Cd6Nd (space group P4/mmm, No. 123) was studied in DFT-r2SCAN, where its electron-phonon resistivity at 300 K equals 54.2 μΩ-cm.